Computed values

1. rhombohedral GaGeSe [R-3m, No. 166]: r²SCAN electronic contribution to the dielectric constant from r2SCAN 8.83
2. CaRh2O4 [Pnma]: r²SCAN electronic contribution to the dielectric constant from r2SCAN 7.86
3. MgCrO4 [Cmcm]: r²SCAN electronic contribution to the dielectric constant from r2SCAN 3.49
4. MgGeO3 ilmenite: r²SCAN electronic contribution to the dielectric constant from r2SCAN 3.38
5. monoclinic Cu2In2TeS3 [C2, No. 5]: r²SCAN electronic contribution to the dielectric constant from r2SCAN 10.13
6. Y2Hf2O7 pyrochlore: r²SCAN electronic contribution to the dielectric constant from r2SCAN 4.20
7. orthorhombic Ba2Y2O5 [Pbam, No. 55]: r²SCAN electronic contribution to the dielectric constant from r2SCAN 3.83
8. orthorhombic Hg2ZnS3 [Cmc21, No. 36]: r²SCAN electronic contribution to the dielectric constant from r2SCAN 7.66